First-principles data

According to PBEsol on rescaled r2SCAN geometries, a freestanding 1.23-nm-diameter nanowire oriented along the [001] direction of titanium disilicide (space group No. 63) (30 atoms per unit cell, composition Ti10Si20, T = 300 K, transport along the wire axis) (remark: not checked against measurements) has a ballistic conductance G_b of 5.22 G₀, a Sharvin conductance per unit area of 0.343 ×10¹⁵ S/m², a specific ballistic conductance (G/A) divided by its bulk value of 0.895 and a relative conductivity σ/σ_bulk (constant-τ approximation, same τ for both) of 0.533.
At the r2SCAN level, a freestanding 1.34-nm-diameter nanowire oriented along the [0001] direction of tantalum(III) nitride (space group No. 187) (38 atoms per unit cell, composition Ta19N19, T = 300 K, transport along the wire axis) (remark: not checked against measurements; a lower magnetic state may have been missed; magnetic here, unlike the bulk, perhaps spuriously) shows a ballistic conductance G_b of 5.01 G₀, a Sharvin conductance per unit area of 0.274 ×10¹⁵ S/m², a specific ballistic conductance (G/A) divided by its bulk value of 11.6, a relative conductivity σ/σ_bulk (constant-τ approximation, same τ for both) of 11.5 and a majority-spin fraction of the ballistic conductance of 52 %.